{"compound": "reaction Al(CH3)3* → Al(CH3)2* + CH3* on the Al/Sc termination of Al3Sc(111) precovered by I at 5.2 per nm²", "system": "slab cell with a surface area of 1.16 nm²", "method": "RPBE//rev-vdW-DF2", "remark": "the layer rearranges into a higher form than its reference, and a lower one may exist; the reactant is unbound in this method, so this means little", "activation energy from the adsorbed reactant [eV]": 1.11}
{"compound": "the reaction Ru(chd)(CO)3* → Ru(chd)(CO)2* + CO* on Ru(10-15) precovered with 5.9 O per nm²", "system": "1.69 nm² cell, chd: 1,3-cyclohexadiene", "method": "optB88-vdW//rev-vdW-DF2", "remark": "the same calculation in rev-vdW-DF2 missed its lab check on clean surfaces' barriers; a ligand is bound by another atom than usual; the layer rearranges into a higher form than its reference, and a lower one may exist; an adsorbed state may be short-lived; the search may have missed a lower arrangement of the layer", "activation energy from the adsorbed reactant [eV]": 0.06}
{"compound": "the reaction SiH3CH3* → SiH2CH3* + H* on Si-terminated CoSi2(111) precovered with 1.3 iPr-amd per nm²", "system": "1.49 nm² cell, iPr-amd: N,N'-diisopropylacetamidinate", "method": "rev-vdW-DF2", "remark": "this method missed its lab check on clean surfaces' barriers", "activation energy from the adsorbed reactant [eV]": 0.71, "Ea of the reverse step, with the products adsorbed apart as the reference [eV]": 1.44, "ETS − E(gas-phase reactant) [eV]": 0.44}
{"compound": "CH3CH(CH3)OH* → CH3C(CH3)OH* + H* on Rh(111) already carrying 3.0 × 10¹⁴ PF3/cm²", "system": "slab cell with a surface area of 1.01 nm²", "method": "r²SCAN+rVV10//rev-vdW-DF2", "remark": "the same calculation in rev-vdW-DF2 missed its lab check on clean surfaces' barriers; the slab's lower magnetic state isn't used", "activation energy from the adsorbed reactant [eV]": 0.76, "ETS(covered) − ETS(clean), both relative to the gas phase [eV]": -0.16}
{"compound": "Ti(N(CH3)2)4* → Ti(N(CH3)2)3* + N(CH3)2* step on a Ti5Si3(0001) slab with Si/Ti termination", "method": "r²SCAN+rVV10//rev-vdW-DF2", "remark": "the same calculation in rev-vdW-DF2 missed its lab check; run without spin, with rev-vdW-DF2's change with spin added; the program warned about an electronic state", "activation energy from the adsorbed reactant [eV]": 0.78, "ETS − E(gas-phase reactant) [eV]": -2.81}
{"compound": "adsorbed AlH(CH3) splitting into adsorbed AlH and CH3 on the η2-CuAl(001) slab (Al/Cu-terminated, axes b < c < a)", "method": "r²SCAN+rVV10//rev-vdW-DF2", "remark": "the same calculation in rev-vdW-DF2 missed its lab check; the barrier may be too low, as DFT didn't follow the whole path", "activation energy from the adsorbed reactant [eV]": 0.90}
{"compound": "reaction Al(C2H5)(CH3)* → Al(C2H5)* + CH3* on Al-terminated D0₂₃-ZrAl3(110)", "method": "optB88-vdW//rev-vdW-DF2", "remark": "the same calculation in rev-vdW-DF2 missed its lab check", "activation energy from the adsorbed reactant [eV]": 0.01}
{"compound": "reaction Al(CH3CH(CH2)CH3)3* → Al(CH3CH(CH2)CH3)2* + CH3CH(CH2)CH3* on Al-terminated RuAl(100) precovered with 1.9 acac per nm²", "system": "1.61 nm² cell, acac: acetylacetonate", "method": "optB88-vdW//rev-vdW-DF2", "remark": "the same calculation in rev-vdW-DF2 missed its lab check on clean surfaces' barriers; the barrier may be too high, as the path starts above the reactants' lowest state; only an estimate, as no saddle converged", "activation energy from the adsorbed reactant [eV]": 1.04}
{"compound": "elementary step CH2CHCCCHCHC* + * → CHCHCCCHCHC* + H* on Ir(100)", "method": "RPBE//rev-vdW-DF2", "activation energy from the adsorbed reactant [eV]": 0.42}
{"compound": "the reaction Mo(CH2CHCH2)Cp(CO)2* → Mo(cyclo[CCHCHCHCH])(CH2CHCH2)(CO)2* + H* on Mo(321) precovered with 10.8 H per nm²", "system": "1.67 nm² cell", "method": "rev-vdW-DF2", "remark": "this method missed its lab check on clean surfaces' barriers; an adsorbate's ring lies on the surface, and has nearly left its metal; the barrier may be too high, as the path starts above the reactants' lowest state; the barrier may be too low, as DFT didn't follow the whole path", "activation energy from the adsorbed reactant [eV]": 0.94}
{"compound": "surface decomposition of C2H5* to C2H4* + H* on the Si termination of Mo5Si3(110)", "method": "optB88-vdW//rev-vdW-DF2", "remark": "the same calculation in rev-vdW-DF2 missed its lab check", "activation energy from the adsorbed reactant [eV]": 1.24}
{"compound": "H transfer from adsorbed CH3CH(CH3)NCHCH to the Ni/Si-terminated NiSi(010) surface (unit cell with b < a < c) to give CH3CH(CH2)NCHCH* and H*", "method": "r²SCAN+rVV10//rev-vdW-DF2", "remark": "the same calculation in rev-vdW-DF2 missed its lab check", "activation energy from the adsorbed reactant [eV]": 1.00}
{"compound": "the reaction Zr(CH3)2(Cp)* → Zr(CH3)2* + (Cp)* on Si-terminated ZrSi2(021) (axes c < a < b)", "method": "r²SCAN+rVV10//rev-vdW-DF2", "remark": "the same calculation in rev-vdW-DF2 missed its lab check; only an estimate, as no saddle converged", "activation energy from the adsorbed reactant [eV]": 2.21}
{"compound": "reaction AlH3(N(CH3)3)* → AlH2(N(CH3)3)* + H* on Al-terminated Al3Ta(110) precovered with 8.6 CH3O per nm²", "system": "slab cell with a surface area of 1.4 nm²", "method": "RPBE//rev-vdW-DF2", "remark": "an adsorbed state may be short-lived; it may split as it lands; the layer has a lower arrangement that the search missed; the surface itself rearranges; the layer rearranges into a higher form than its reference, and a lower one may exist; only an estimate, as no saddle converged; the reactant is unbound in this method, so this means little", "activation energy from the adsorbed reactant [eV]": 1.37}
{"compound": "surface decomposition of CH3C(CH3)NH* to CH3C(CH3)N* + H* on the Al termination of NiAl(100)", "method": "r²SCAN+rVV10//rev-vdW-DF2", "remark": "the same calculation in rev-vdW-DF2 missed its lab check", "activation energy from the adsorbed reactant [eV]": 1.59, "ETS − E(gas-phase reactant) [eV]": -1.09}
{"compound": "SiH3N(CH3)2* splitting into N(CH3)2* and SiH3* on the (112) facet of tetragonal MoSi2, Si-terminated, with 2.4 (CH3)3CN per nm² preadsorbed", "system": "slab cell with a surface area of 1.65 nm²", "method": "rev-vdW-DF2", "remark": "this method missed its lab check on clean surfaces' barriers; DFT didn't follow the whole path", "activation energy from the adsorbed reactant [eV]": 1.24, "ETS − E(gas-phase reactant) [eV]": 0.86}
{"compound": "reaction TiCl4* → TiCl3* + Cl* on Al-terminated Al3Ti(110) precovered with 7.1 CH3 per nm²", "system": "slab cell with a surface area of 1.4 nm²", "method": "optB88-vdW//rev-vdW-DF2", "remark": "the same calculation in rev-vdW-DF2 missed its lab check on clean surfaces' barriers; the layer has a lower arrangement that the search missed; the surface itself rearranges; the layer rearranges into a higher form than its reference, and a lower one may exist; the search may have missed a lower arrangement of the layer; the layer is metastable; getting through the layer probably has a higher barrier; only an estimate, as no saddle converged", "activation energy from the adsorbed reactant [eV]": 0.37, "ETS − E(gas-phase reactant) [eV]": -0.11}
{"compound": "the reaction SiH4* → SiH3* + H* on Si-terminated PtSi(011) (axes b < a < c) precovered with 17.7 Pt per nm²", "system": "1.58 nm² cell", "method": "rev-vdW-DF2", "remark": "this method missed its lab check on clean surfaces' barriers; an adsorbed state may be short-lived; it may split as it lands; the saddle has no imaginary mode on a rigid slab", "activation energy from the adsorbed reactant [eV]": 0.08}
{"compound": "the reaction CCCC(CF2)O* → CCCC(CF)O* + F* on Al/Cu-terminated θ-CuAl2(101)", "method": "optB88-vdW//rev-vdW-DF2", "remark": "the same calculation in rev-vdW-DF2 missed its lab check; the surface itself rearranges", "activation energy from the adsorbed reactant [eV]": 0.17}
{"compound": "reaction Hf(N(CH3)2)Cp(NH)* → Hf(HN(CH3)2)CpN* on Hf/N-terminated HfN(100)", "method": "r²SCAN+rVV10//rev-vdW-DF2", "remark": "the same calculation in rev-vdW-DF2 missed its lab check", "activation energy from the adsorbed reactant [eV]": 2.88}
{"compound": "surface decomposition of CH2CHCC* to CHCHCC* + H* on the Al termination of Ni2Al3(10-11)", "method": "r²SCAN+rVV10//rev-vdW-DF2", "remark": "the same calculation in rev-vdW-DF2 missed its lab check", "activation energy from the adsorbed reactant [eV]": 1.47}
{"compound": "the reaction SiH2Cl2* → SiHCl2* + H* on Si-terminated C54-TiSi2(111) precovered with 3.9 (Cp) per nm²", "system": "1.82 nm² cell", "method": "rev-vdW-DF2", "remark": "this method missed its lab check on clean surfaces' barriers; the layer has a lower arrangement that the search missed; the barrier may be too high, as the path starts above the reactants' lowest state; the surface itself rearranges; the layer rearranges into a higher form than its reference, and a lower one may exist; the saddle is mainly another motion than the bond's breaking", "activation energy from the adsorbed reactant [eV]": 0.98, "ETS − E(gas-phase reactant) [eV]": 0.63}
{"compound": "surface step Ni(CH2CHCH2)2* → Ni(CH2CHCH2)(CH2CHCH)* + H* on the Ni termination of δ-Ni2Si(100) (cell axes b < a < c) covered beforehand with 2.9 CH2CHCH2 per nm²", "system": "slab cell with a surface area of 1.05 nm²", "method": "optB88-vdW//rev-vdW-DF2", "remark": "the same calculation in rev-vdW-DF2 missed its lab check on clean surfaces' barriers; the layer rearranges into a higher form than its reference, and a lower one may exist", "activation energy from the adsorbed reactant [eV]": 0.99, "ETS − E(gas-phase reactant) [eV]": 0.07}